Compound  Case  Method  Remark  Result
a free-standing (111) film of 5 cation layers cut from polar orthorhombic (Pca21) HfO2  polar axis c, 1×2 cell, with 1 × (F⁻ added on the positive face and O replaced by F on the negative face) per 90 Å² cell  r²SCAN on r²SCAN+rVV10 geometries  not checked against measurements; includes the effect of the field from its faces' net charge  excess energy per surface area (mean of both faces, relative to the crystal and free HF and H2O at 0 K) 1.150 J/m²; energy relative to the bulk monoclinic (P21/c) phase and free HF and H2O at 0 K 384.0 meV per cation; energy change from the bare film (per pair of charges put on the faces, taking up HF and giving off H2O, negative if favorable) -3.950 eV
freestanding (110)-oriented cubic Fm-3m ZrO₂ thin film with a thickness of 8 cation layers  bare  HSE06 on r²SCAN+rVV10 geometries  not checked against measurements; the film left that phase as it relaxed, and what it became depends on the search  excess energy per surface area (mean of both faces, relative to the crystal) 1.180 J/m²; energy relative to the bulk monoclinic (P21/c) phase 505.8 meV per cation; magnitude of the difference between its faces' vacuum levels 0.00 eV
unsupported (011) nanosheet comprising 8 cationic layers of orthorhombic Pca21-Hf₀.₅Zr₀.₅O₂  polar axis c, Hf and Zr in alternate planes, with 3 × (O replaced by 2 F) on each face per 37 Å² cell  LDA on r²SCAN+rVV10 geometries  not checked against measurements; includes the effect of the field from its faces' net charge  excess energy per surface area (mean of both faces, relative to the crystal and free HF and H2O at 0 K) -0.781 J/m²; energy relative to the bulk monoclinic (P21/c) phase and free HF and H2O at 0 K -185.2 meV per cation